Computed values

Formula & System & Method & Ionization potential (IP) [eV] \\
\hline
trirutile lithium hexafluorogermanate(1 0 0) surface & 9.2-Å-thick slab & HSE06 & 9.5 \\